DFT results

## amorphous HfO2 slab bearing 6.7 OH per square nanometer of surface, band of the bend of OH bonded to two Hf (the highest in wavenumber of 5 such; one mode per cell) at the reacting site before the step O-HfCl3* + H2O → O-HfCl2(OH)* + HCl (earlier: HfCl4 binds at O-H and loses Cl as HCl), cell covering 1.2 square nanometres
PBEsol results
remark: not checked against measurements; one small patch, and a learned potential made the glass; rough, from few k-points
IR intensity per cell summed over both in-plane directions: 190 km/mol

## adsorbate-free Mo(110), band of the C-H stretch of CH3 bonded to Mo and Si (the 2nd highest in wavenumber of 3 such; one mode per cell) at the reacting site after the step SiHMe3 → SiMe3* + H*, cell covering 1.1 square nanometres
rev-vdW-DF2 results
remark: not checked against measurements; the product may have lower forms
surface-normal component of the infrared intensity per cell: 0.4 km/mol

## bare Ru(0001), band of the skeletal bend at N bonded to two C and Ru (mixed with the skeletal bend at Ru bonded to N and 9 Ru; one mode per cell) at the reacting site after the step SiH3(NiPr2) → SiH3* + NiPr2*, 1.0 nm² cell
r2SCAN+rVV10 results
remark: not checked against measurements; the product may have lower forms
surface-normal component of the infrared intensity per cell: 2.2 km/mol

## amorphous InGaZnO4 slab bearing 6.9 OH per square nanometer of surface, band of the bend of OH bonded to Ga (mixed with the bend of OH bonded to two Zn; one mode per cell) at the reacting site before the step O-SiH3* + H2O → O-SiH2(OH)* + H2 (earlier: SiH3(NiPr2) binds at O-H and loses NiPr2 as HNiPr2), cell covering 1.2 square nanometres
PBEsol results
remark: not checked against measurements; one small patch, and a learned potential made the glass
surface-normal component of the infrared intensity per cell: 8.7 km/mol

## hydroxylated α-Al2O3(0001) slab bearing 15.3 bridging OH per square nanometer of surface, band of the bend of OH bonded to three Al (the lower in wavenumber of 2 such; one mode per cell) at the reacting site after the step O-SiMe3* + AlMe3 → O-AlMe2* + SiMe4 (earlier: SiMe3(NMe2) binds at O-H and loses NMe2 as HNMe2), cell covering 1.4 square nanometres
rev-vdW-DF2 results
remark: not checked against measurements; the product may have lower forms; less sure, as it couples to atoms that were held
surface-normal component of the infrared intensity per cell: 17 km/mol

## α-cristobalite SiO2(101) with 4.9 single silanols per nm², band of the bend of OH bonded to Hf and O (the higher in wavenumber of 2 such; one mode per cell) at the reacting site after the step O-HfCl3* + H2O2 → O-HfCl2(OOH)* + HCl (earlier: HfCl4 binds at O-H and loses Cl as HCl), 1.6 nm² cell
HSE06-D3(BJ) results
remark: not checked against measurements; the product may have lower forms
surface-normal component of the infrared intensity per cell: 18 km/mol

## adsorbate-free Ir(111), band of the Ir-H stretch of IrH bonded to 9 Ir (one mode per cell) at the reacting site before the step Et* + H* → C2H6 (earlier: C2H6 dissociates at a bond to H), cell covering 1.0 square nanometres
r2SCAN+rVV10 results
remark: not checked against measurements
surface-normal component of the infrared intensity per cell: 0.9 km/mol

## Si(001)(2×1)-H, band of the wag of GeH2 bonded to two Si (mixed with the twist of GeH2 bonded to two Si; one mode per cell) at the reacting site before the step H* + H* → H2(g) (with both atoms from the first of two neighbouring top atoms that aren't dimerised (SiH-H and GeH-H); each site atom also has an outer H), cell covering 2.4 square nanometres
r2SCAN+rVV10 results
remark: not checked against measurements
surface-normal component of the infrared intensity per cell: 0.0 km/mol

## bare W(110), band of the rock of CH3 bonded to C (mixed with the C-C stretch of CH3 bonded to C; the lower in wavenumber of 2 such; one mode per cell) at the reacting site after the step EtSH → SEt* + H* (EtSH dissociates at a bond to H), 1.1 nm² cell
rev-vdW-DF2 results
remark: not checked against measurements; the product may have lower forms
surface-normal component of the infrared intensity per cell: 6.4 km/mol

## (0001) surface of β-Si3N4 bearing 6.0 NH2 and 6.0 NH per square nanometer, band of the wag of CH2 bonded to C and N (mixed with the umbrella of CH3 bonded to C; 2 modes per cell) at the reacting site before the step N-Hf(NH2)(NEtMe)2* + NH3 → N-Hf(NH2)2(NEtMe)* + HNEtMe (earlier: Hf(NEtMe)4 binds at N-H and loses NEtMe as HNEtMe, then NH3 replaces the grafted group's NEtMe with NH2, releasing HNEtMe), cell covering 1.5 square nanometres
r2SCAN+rVV10 results
remark: not checked against measurements
surface-normal component of the infrared intensity per cell: 1.4 km/mol

## H-covered In0.5Ga0.5P(001) (2×2), band of the bend of PH bonded to Ga, In and P (the higher in wavenumber of 2 such; one mode per cell) at the reacting site before the step Zn(CH3)2(g) + H* → ZnCH3* + CH4(g) (at a surface P atom; with one H on each dimer), cell covering 1.3 square nanometres
r2SCAN+rVV10 results
remark: not checked against measurements
surface-normal component of the infrared intensity per cell: 0.1 km/mol

## (SH + H)/Ge(100)-(2×1) with one pair on every dimer and all pairs oriented alike along the row, band of the antisymmetric Hf-N stretch of N bonded to two C and Hf (mixed with the rock of CH3 bonded to N; symmetric N-C stretch of CH3 bonded to N; one mode per cell) at the reacting site after the step S-H* + Hf(NMe2)4 → S-Hf(NMe2)3* + HNMe2, cell covering 1.3 square nanometres
PBEsol results
remark: not checked against measurements; the product may have lower forms
surface-normal component of the infrared intensity per cell: 5.8 km/mol